DFT results

r²SCAN on HSE06 geometries run on hexagonal La2O3 (space group P-3m1), Ni_La, charge 0, spin 3/2, about C3v symmetry, nucleus: Ni with 4 O at 1.86 to 1.94 Å, part of the defect and with the most spin (remark: transition-metal guests' couplings missed their lab check; much of the isotropic part may be the PAW potential's error; the orbital term is left out, and may be large) finished: ⁶¹Ni isotropic hyperfine coupling constant a_iso = 43.9 MHz